Li2TaNbO6 (R3), +1.6% biaxial strain in the (0001) plane by LAK => V/N 11.1 Å³ per atom
Ti3SrBa2O9 (Amm2), biaxially strained by +0.8% in the (001) plane by PET-OMAD-S (machine-learned potential) => E(ε) − E(0) 1.652 meV/atom, mean in-plane stress σ∥ (positive = tensile) 2.624 GPa